Calculated properties

At the DFT-PBEsol level, a neutral Y-on-Sc antisite in YScIn2N4 (space group P4/mmm) (32-atom cell) shows a density of states within about 0.4 eV of the Fermi level of 0.021 states/eV per atom.
According to DFT-PBEsol, the InGaNAs (11-20) surface (space group No. 156) (5.6 Å thick film) has an ionization energy of 5.14 eV.
According to DFT (r2SCAN), VZr$_{2}$NbO$_{8}$ (space group No. 82) (remark: doubtful) has a lattice constant c of 10.40 Å.
At the PW91 level, the point defect Ga$_{Al}$ (q = 0) (site 3 of 5) in GaAl$_{5}$N$_{6}$ (space group No. 8) (36-atom simulation cell, with respect to the elemental phases) (remark: doubtful: it includes the strain energy of another functional's geometry) shows a defect formation energy of 2.00 eV.
At the PET-MAD-S 1.6 (machine-learned potential) level, Pb4Te3Se (space group Pm-3m) (remark: doubtful: the cell and its end members may not have kept one structure) shows an energy of mixing from PbTe and PbSe in the Fm-3m structure of 25.70 meV/atom.
At the HSE06@PBE level, the Ba$_{2}$CaB$_{2}$O$_{6}$ (100) surface (space group No. 12) (8.4 Å thick film) shows an ionization energy of 5.44 eV.
According to DFT-PBEsol, the point defect V$_{O}$ (q = 0) in K$_{2}$TaNbO$_{6}$ (space group No. 225) (30-site supercell) has a mean outward shift of the defect site's first shell of neighbours of 0.089 Å and a largest shift of a host atom of 0.113 Å.
At the DFT (LDA) level, Sr$_{3}$Zr$_{2}$Nb$_{2}$O$_{12}$ (space group No. 166) (remark: doubtful: it includes the strain energy of another functional's geometry) shows an energy of formation of -3.54 eV/atom.
At the DFT (r2SCAN) level, the (11-20) surface of K2CdZnBi2 (space group P-6m2) (4.8 Å film) shows an ionization energy of 3.68 eV.
According to DFT (LDA), Si$_{5}$Ge$_{3}$ (space group No. 215) (remark: doubtful: it includes the strain energy of another functional's geometry) has an energy of mixing from Ge and Si in the Fd-3m structure of 8.845 meV/atom.
According to SevenNet-l3i5 (machine-learned potential), ScGaIn$_{2}$O$_{6}$ (space group No. 146) has an elastic constant C44 of 61.95 GPa, a highest zone-centre vibration of the computed cell of 597.5 cm⁻¹, a Poisson's ratio (Hill average) of 0.325, a longitudinal speed of sound in a polycrystal of 6.465 km/s, a transverse speed of sound in a polycrystal of 3.293 km/s and an elastic Debye temperature of 478.4 K.
According to rev-vdW-DF2, the Pt$_{2}$SiGe (010) surface (space group No. 26) (18.3 Å thick film) has a work function of 4.66 eV.
According to DFT-PBEsol, the (010) surface plane of AlNbO$_{4}$ (aluminium niobate) (space group No. 30) (11.5 Å thick film) has an electron affinity of 4.27 eV.
At the hybrid DFT (HSE06) level, an isolated sheet of InTaS$_{2}$Se$_{2}$ (space group No. 6) (2L) shows a calculated band gap of 0.60 eV.
According to hybrid DFT (HSE06), the cubic indium(III) nitride (110) surface (7.1 Å thick film) has an ionization energy of 5.91 eV.
At the HSE06@PBE level, the (11-20) surface of 2H-SiC (space group P63mc) (9.2 Å film, hydrogen-capped) shows an electron affinity of 1.89 eV.